thermal ALD process for RhAl with Rh(CH2CHCH2)(CO)2 as the first precursor and AlH(CH3)2 as the second reactant on Al- and Rh-co-terminated RhAl(110), doses: 10 Pa for 2 s then 100 Pa for 10 s, with 5 s purges by a mean-field microkinetic model on rev-vdW-DF2 (worse than guessing on published processes) (remark: this model missed its lab check; the model has no sink for the precursor's carbon, so any that stays limits growth; no growth of RhAl, with solid C favoured; that may be false, as this functional puts deposition too far uphill; not yet steady) → net GPC (Al, 100 °C) 0.00 atoms/nm², net GPC (Rh, 100 °C) 0.0060 atoms/nm², net GPC (Al, 200 °C) 0.0081 atoms/nm², net GPC (Rh, 200 °C) 0.00 atoms/nm²
cubic nickel silicide Ni3Si in Pm-3m, #221, Ni lattice sites left vacant at random, mean over directions with stationary atoms, defect-to-lattice-site ratio 5.8:100, or 8% of the nickel positions by LDA + Kubo-Greenwood on PBEsol geometries (remark: not checked against measurements; the extrapolation to zero broadening is over 20% unsure; may be somewhat high, as the method gives the perfect crystal a resistivity too; the host has few or slow carriers, so it may be off severalfold) → residual electrical resistivity 194 μΩ cm, residual electrical resistivity normalized by defect concentration 34 μΩ cm per % of sites